Calculations on the third intermediate in the aqueous cleavage of the Si-O bond of Si(NH2)3-OSiH3 (a cluster model of silicon oxynitride) by H2F3⁻ (3 further explicit waters, etchant at 1 mol/L, associative path; at this point: adduct) with B3LYP-D4/C-PCM yield a Si-O distance (bond to the leaving group) of 1.769 Å, a Si-F distance (new bond) of 1.750 Å and an angle between the new bond and the bond to the leaving group of 89 degrees.
With B3LYP-D4/C-PCM, we obtain for the first transition state in the aqueous cleavage of the Si-O bond of Si(OSiH3)(CH3)2-OSiH3 (a cluster model of a low-k organosilicate) by H3PO4 with H3O⁺ (3 further explicit waters, etchant at 1 mol/L, its parts already together, associative path; at this point: Si-O forms and H transfer) a Si-O distance (bond to the leaving group) of 1.810 Å, a magnitude of the imaginary frequency of 309 cm-1, a Si-O distance (forming bond) of 2.341 Å and an angle between the forming bond and the bond to the leaving group of 172 degrees.
Calculations on the fourth transition state in the aqueous cleavage of the Si-O bond of Si(OSiH3)2F-OSiH3 (a cluster model of SiO2) by water (helped by F⁻) (3 further explicit waters, etchant at 1 mol/L, associative path; at this point: Si-O breaks) with B3LYP-D4/C-PCM yield a Si-O distance (bond to the leaving group) of 2.173 Å and a magnitude of the imaginary frequency of 92 cm-1.
With B3LYP-D4/C-PCM, we obtain for the SiO2 model cluster Si(OH)2F-OSi(OH)3 at the third transition state of its silicon–oxygen bond cleavage by HF in aqueous medium (1 further explicit water, etchant at 1 mol/L, associative path; at this point: 2 H transfers) a Si-O distance (bond to the leaving group) of 1.821 Å and a magnitude of the imaginary frequency of 111 cm-1.